Simulation summary

Within transition-state theory on optB88-vdW//r2SCAN+rVV10, TiCl4 adsorbed on a full inhibitor layer of acetic acid (bound by AcOH + OH* → C2H3O2* + H2O; 3.4 per nm²) on amorphous SiO2 surface bearing 4.1 OH groups per nm² (1.45 nm² cell, gas at 10 Pa) (remark: not checked against measurements; one patch of a glass that a learned potential made; the slab has a lower form; with estimated vibrations) is found to have a log10(θ) at adsorption-desorption equilibrium for the intact molecule, 250 °C, reactions ignored of -5.1.